DFT results

Zn4SeS2Te (Cm, no. 8) by N12 -> electron band mass 0.16 mₑ
In4I2BrCl (Cm, no. 8) by WC -> calculated band-gap energy 0.0 eV
ZrTi3Ge2 (I4mm, no. 107) by DFT-LDA (remark: doubtful: it includes the strain energy of another functional's geometry) -> ΔHf -0.7 eV atom⁻¹
Sc2S3 (P21/m) by r2SCAN meta-GGA -> density ρ 2.832 g/cm^3, average nearest-neighbour interatomic distance 2.510 Å, a-axis length 6.446 Å, lattice constant b 3.719 Å, unit cell dimension c 9.299 Å, conventional unit cell angle β 101.7 deg [experimental value: Sc2S3 (orthorhombic, Fddd): density = 2.96 g/cm³ (powder, x-ray diffraction)]
AuGaTe2 (I-42d, no. 122) by DFT (PBEsol) -> VRH shear modulus G 20.45 GPa, polycrystalline Young's modulus (Hill) 54.58 GPa, elastic stiffness coefficient c11 72.95 GPa, elastic stiffness coefficient c12 47.06 GPa, elastic stiffness coefficient c13 46.18 GPa, elastic stiffness coefficient c33 69.62 GPa
TiNb2Mo3 (Cmmm, no. 65) by r2SCAN meta-GGA -> electrical resistivity at 300 K 14 micro-ohm cm
NaLuPo2 (R-3m), +1.6% uniaxial strain along [11-20] by r2SCAN meta-GGA -> frequency of the lowest Γ-point optical mode (negative values denote imaginary frequencies) 68.48 cm-1, orientationally averaged electronic relative permittivity εr,∞ 7.700, polarization-averaged long-wavelength refractive index 2.775
BaLa2O2 (I4/mmm, no. 139) by HSE06 hybrid DFT (remark: without LO-TO splitting) -> highest phonon wavenumber at q = 0 (without LO–TO splitting) 374 cm-1